Calculations on tetragonal AlPb2AgLa (No. 119) with r2SCAN yield a formation energy per atom of -0.2 eV atom⁻¹.

Calculations on tetragonal AuNi2CrN (No. 123) with AM05 (remark: not the ground state; doubtful: it includes the strain energy of another functional's geometry) yield a formation energy per atom of -0.1 eV atom⁻¹.

Calculations on tetragonal TiBa2GeO6 (No. 123) with MS1 yield a formation energy per atom of -2.8 eV atom⁻¹.

Calculations on orthorhombic FeNbTa (No. 69) with SevenNet-l3i5 (machine-learned potential) yield a formation energy per atom of -0.1 eV atom⁻¹.

With rev-vdW-DF2, we obtain for rhombohedral PdLi2Br6 (No. 148) a formation energy per atom of -1.1 eV atom⁻¹.

When CrS (phase not stated) is measured, the formation enthalpy is -37.2 kcal/mol (298 K). With MS-PBEl, we obtain for CrS (P63/mmc) (remark: not the ground state) a formation energy per atom of -0.5 eV atom⁻¹.

With PBEsol, we obtain for hexagonal CoZr3Hf3Sb2 (No. 189) a formation energy per atom of -0.6 eV atom⁻¹.

With HSE06, we obtain for orthorhombic CuCr2N (No. 59) (remark: doubtful: it includes the strain energy of another functional's geometry) a formation energy per atom of 0.5 eV atom⁻¹.

Calculations on rhombohedral LuNa3Cl6 (No. 146) with PBEsol yield a formation energy per atom of -2.0 eV atom⁻¹.

With OFR2, we obtain for hexagonal PdZr3Hf3Sb2 (No. 189) a formation energy per atom of -0.6 eV atom⁻¹.

Calculations on monoclinic HgCd4O5 (No. 12) with r2SCAN yield a formation energy per atom of -1.1 eV atom⁻¹.

Calculations on AuScO2 (R-3m) with HSE06 yield a formation energy per atom of -2.3 eV atom⁻¹.